DFT results

We ran GGA-PBEsol on K2MgTiTe4 (I-42m) (remark: doubtful) and found that its ε(0) is 10.9.
We ran GGA-PBEsol on Na2SrPbCl6 (R3, No. 146) (+1.12% shear strain between [11-20] and [1-100]) and found that its ε(0) is 8.1.
We ran r²SCAN on N2H8AtCl (F-43m) (at 1.5 GPa) and found that its ε(0) is 8.4.
We ran GGA-PBEsol on CsO (Cmce) (+0.75% uniaxial strain along [010]) and found that its ε(0) is 9.5.
We ran GGA-PBEsol on Zn6SnO8 (Fm-3m, No. 225) (remark: doubtful) and found that its ε(0) is 22.4.
We ran r²SCAN on Sc2Ga3N5 (Imm2, No. 44) (on the lattice of Sc2Al3N5) and found that its ε(0) is 10.7.
We ran GGA-PBEsol on KAlSbH (R3m, No. 160) (+1% biaxial strain in the (0001) plane) and found that its ε(0) is 10.4.
We ran GGA-PBEsol on K2ScInO4 (P2/m, No. 10) (on the lattice of K2TlInO4) and found that its ε(0) is 24.9.
We ran GGA-PBEsol on CsPbO6I (P312, No. 149) and found that its ε(0) is 8.8.
We ran r²SCAN on BeZn3Te4 (I-42m, No. 121) (+2% biaxial strain in the (001) plane, other dimensions held) and found that its ε(0) is 10.5.
When Mg2BeHgZn2Te6 (C2, No. 5) is calculated with GGA-PBEsol (remark: doubtful), the ε(0) is 11.3.
When MoSnO4 (P213) (-1.5% biaxial strain in the (001) plane) is calculated with r²SCAN, the ε(0) is 16.8.
We ran r²SCAN on MgCdZn4Se2Te4 (C222) (+1.2% shear strain between [100] and [010]) and found that its ε(0) is 10.0.
We ran GGA-PBEsol on InAlSTe (Pm, No. 6) (-1% biaxial strain in the (001) plane) and found that its ε(0) is 22.7.
When BaBr3 (P-1, No. 2) is calculated with r²SCAN, the ε(0) is 9.0.
We ran GGA-PBEsol on Ba4Zr3PbO12 (Im-3m, No. 229) and found that its ε(0) is 61.5.